Calculated properties

| formula | case | functional | remark | segregation energy from a substitutional site in bulk Rh (negative if bound) (most stable site) [eV] |
|---|---|---|---|---|
| Sn at the Σ3 symmetric tilt boundary with (112) boundary plane and [1-10] tilt axis in fcc Rh | 1 solute atom per 0.71 nm² | r2SCAN | this method missed its lab check | -0.31 |